Calculated properties

compound & space group & functional & remark & lowest optical phonon at the zone centre (negative if imaginary) [cm⁻¹] \\
\hline
trigonal Ba2CoO2Se2Zn & P3m1 & DFT (PBEsol) & not the ground state & 50.70 \\
rhombohedral AsBa3H3Mg3Sb2 & R3 & HSE06 hybrid DFT & - & 66.56 \\